DFT results

LiAl4O5(OH)3 (R3m) was studied in r2SCAN, where its highest piezoelectric coupling k² for thickness-longitudinal vibration equals 35.3 %, its piezoelectric charge coefficient d_33 along the direction of its maximum equals 20.9 pC/N, its largest e_33 over all crystal orientations equals 5.79 C/m2, its highest e31,f of a substrate-clamped film equals 1.24 C/m2, its g_33,max equals 59.2 mV m/N and its maximum piezoelectric energy-harvesting FOM (e31,f)²/(ε_0ε_r) equals 8.0 GPa.
hexagonal samarium nitride (SmN) (P63mc) was studied in r2SCAN, where its highest piezoelectric coupling k² for thickness-longitudinal vibration equals 32.2 %, its piezoelectric charge coefficient d_33 along the direction of its maximum equals 60.1 pC/N, its largest e_33 over all crystal orientations equals 5.32 C/m2, its highest e31,f of a substrate-clamped film equals 4.45 C/m2, its g_33,max equals 79.5 mV m/N and its maximum piezoelectric energy-harvesting FOM (e31,f)²/(ε_0ε_r) equals 36.3 GPa.
orthorhombic barium orthotitanate (Ba2TiO4) (Fmm2) was studied in r2SCAN, where its highest piezoelectric coupling k² for thickness-longitudinal vibration equals 28.8 %, its piezoelectric charge coefficient d_33 along the direction of its maximum equals 59.3 pC/N, its largest e_33 over all crystal orientations equals 5.14 C/m2, its highest e31,f of a substrate-clamped film equals 3.94 C/m2, its g_33,max equals 72.7 mV m/N and its maximum piezoelectric energy-harvesting FOM (e31,f)²/(ε_0ε_r) equals 18.6 GPa.
orthorhombic BaZn2O3 (Immm) was studied in a symmetry test for piezoelectricity, where its highest piezoelectric coupling k² for thickness-longitudinal vibration equals 0.0 %, its piezoelectric charge coefficient d_33 along the direction of its maximum equals 0.0 pC/N, its magnitude of the longitudinal piezoelectric coefficient d_33 along c equals 0.0 pC/N, its largest e_33 over all crystal orientations equals 0.00 C/m2, its highest e31,f of a substrate-clamped film equals 0.00 C/m2 and its g_33,max equals 0.0 mV m/N.
triclinic Zn(OH)2·H2O (P1) was studied in r2SCAN, where its highest piezoelectric coupling k² for thickness-longitudinal vibration equals 12.8 %, its piezoelectric charge coefficient d_33 along the direction of its maximum equals 15.7 pC/N, its largest e_33 over all crystal orientations equals 0.53 C/m2, its highest e31,f of a substrate-clamped film equals 0.31 C/m2, its g_33,max equals 303.4 mV m/N and its maximum piezoelectric energy-harvesting FOM (e31,f)²/(ε_0ε_r) equals 1.8 GPa.
Within r2SCAN, trigonal MgBe3GeN4 (P3m1) is found to have a highest piezoelectric coupling k² for thickness-longitudinal vibration of 2.0 %, a piezoelectric charge coefficient d_33 along the direction of its maximum of 3.0 pC/N, a largest e_33 over all crystal orientations of 0.92 C/m2, a highest e31,f of a substrate-clamped film of 0.70 C/m2, a g_33,max of 24.3 mV m/N and a maximum piezoelectric energy-harvesting FOM (e31,f)²/(ε_0ε_r) of 5.0 GPa.
Within a symmetry test for piezoelectricity, monoclinic LiCaCuSiS4 (P21/c) is found to have a highest piezoelectric coupling k² for thickness-longitudinal vibration of 0.0 %, a piezoelectric charge coefficient d_33 along the direction of its maximum of 0.0 pC/N, a magnitude of the longitudinal piezoelectric coefficient d_33 along c of 0.0 pC/N, a largest e_33 over all crystal orientations of 0.00 C/m2, a highest e31,f of a substrate-clamped film of 0.00 C/m2 and a g_33,max of 0.0 mV m/N.
hexagonal calcium telluride (CaTe) (P63/mmc) was studied in a symmetry test for piezoelectricity, where its highest piezoelectric coupling k² for thickness-longitudinal vibration equals 0.0 %, its piezoelectric charge coefficient d_33 along the direction of its maximum equals 0.0 pC/N, its magnitude of the longitudinal piezoelectric coefficient d_33 along c equals 0.0 pC/N, its largest e_33 over all crystal orientations equals 0.00 C/m2, its highest e31,f of a substrate-clamped film equals 0.00 C/m2 and its g_33,max equals 0.0 mV m/N.
Within r2SCAN+rVV10, K2NaSbSe2S2 (Fmm2) is found to have a highest piezoelectric coupling k² for thickness-longitudinal vibration of 17.4 %, a largest e_33 over all crystal orientations of 0.63 C/m2, a highest e31,f of a substrate-clamped film of 1.17 C/m2, a g_33,max of 578.5 mV m/N, a d_h of 4.5 pC/N and a minimum principal strain per unit electric field along the polar axis of -25.0 pC/N.
Within r2SCAN, LiYMgMoN4 (Pc) is found to have a highest piezoelectric coupling k² for thickness-longitudinal vibration of 32.9 %, a piezoelectric charge coefficient d_33 along the direction of its maximum of 185.0 pC/N, a largest e_33 over all crystal orientations of 2.26 C/m2, a highest e31,f of a substrate-clamped film of 3.85 C/m2, a g_33,max of 311.7 mV m/N and a maximum piezoelectric energy-harvesting FOM (e31,f)²/(ε_0ε_r) of 54.8 GPa.
trigonal Al2Ti3Si2O13 (P312) was studied in r2SCAN, where its highest piezoelectric coupling k² for thickness-longitudinal vibration equals 0.0 %, its piezoelectric charge coefficient d_33 along the direction of its maximum equals 0.5 pC/N, its largest e_33 over all crystal orientations equals 0.11 C/m2, its highest e31,f of a substrate-clamped film equals 0.17 C/m2, its g_33,max equals 1.7 mV m/N and its maximum piezoelectric energy-harvesting FOM (e31,f)²/(ε_0ε_r) equals 0.1 GPa.
CaGeN2 (I-42d) was studied in r2SCAN, where its highest piezoelectric coupling k² for thickness-longitudinal vibration equals 9.5 %, its piezoelectric charge coefficient d_33 along the direction of its maximum equals 46.2 pC/N, its largest e_33 over all crystal orientations equals 1.72 C/m2, its highest e31,f of a substrate-clamped film equals 4.24 C/m2, its g_33,max equals 180.0 mV m/N and its maximum piezoelectric energy-harvesting FOM (e31,f)²/(ε_0ε_r) equals 96.4 GPa.
Within r2SCAN, orthorhombic SrMgZn2O4 (Pmn21) is found to have a highest piezoelectric coupling k² for thickness-longitudinal vibration of 8.2 %, a piezoelectric charge coefficient d_33 along the direction of its maximum of 12.8 pC/N, a largest e_33 over all crystal orientations of 1.08 C/m2, a highest e31,f of a substrate-clamped film of 1.13 C/m2, a g_33,max of 133.4 mV m/N and a maximum piezoelectric energy-harvesting FOM (e31,f)²/(ε_0ε_r) of 15.9 GPa.
Within r2SCAN, tetragonal NaBaCdGaS4 (I-4) is found to have a highest piezoelectric coupling k² for thickness-longitudinal vibration of 2.9 %, a piezoelectric charge coefficient d_33 along the direction of its maximum of 12.1 pC/N, a largest e_33 over all crystal orientations of 0.44 C/m2, a highest e31,f of a substrate-clamped film of 0.87 C/m2, a g_33,max of 112.8 mV m/N and a maximum piezoelectric energy-harvesting FOM (e31,f)²/(ε_0ε_r) of 6.8 GPa.
Within a symmetry test for piezoelectricity, orthorhombic sodium ditungstate (Na2W2O7) (Pnma) is found to have a highest piezoelectric coupling k² for thickness-longitudinal vibration of 0.0 %, a piezoelectric charge coefficient d_33 along the direction of its maximum of 0.0 pC/N, a magnitude of the longitudinal piezoelectric coefficient d_33 along c of 0.0 pC/N, a largest e_33 over all crystal orientations of 0.00 C/m2, a highest e31,f of a substrate-clamped film of 0.00 C/m2 and a g_33,max of 0.0 mV m/N.
orthorhombic Si3C4 (Pna21) was studied in r2SCAN, where its highest piezoelectric coupling k² for thickness-longitudinal vibration equals 0.2 %, its piezoelectric charge coefficient d_33 along the direction of its maximum equals 3.3 pC/N, its largest e_33 over all crystal orientations equals 0.14 C/m2, its highest e31,f of a substrate-clamped film equals 0.27 C/m2, its g_33,max equals 38.4 mV m/N and its maximum piezoelectric energy-harvesting FOM (e31,f)²/(ε_0ε_r) equals 0.9 GPa.